Simulation summary

O vacancy with added N near the interface of orthorhombic Hf0.5Zr0.5O2(100) on amorphous SiO2, 0.7 Å into the orthorhombic Hf0.5Zr0.5O2 from interface 1
functional: HISS
remark: one site in one model; includes a wider rearrangement of the stack; its depth differs with its charge; the same calculation in HSE06 missed its lab check
thermodynamic transition level (+4/+3) with respect to the valence band maximum of orthorhombic Hf0.5Zr0.5O2: 2.73 eV